Simulation summary

Sn3PbO4, two-dimensional structure; PBE+D3(BJ) (remark: doubtful); electron affinity χ: 2.55 eV
zinc-blende copper monobromide; PBE0; computed largest gap near E_F: 2.858 eV; computed energy gap between occupied and unoccupied states: 2.858 eV [measured: band gap 3.0 eV (approximate)]
orthorhombic ordered Mg0.5Hg0.5F2 in Cmmm, -0.8% biaxial strain in the (100) plane, {110} in the parent tetragonal cell; LDA; computed largest gap near E_F: 2.057 eV; computed energy gap between occupied and unoccupied states: 2.057 eV
cubic ordered Sn0.5Ge0.5 in F-43m, (110) surface, film thickness: 6.6 Å, termination: H; PBEsol; electron affinity χ: 3.65 eV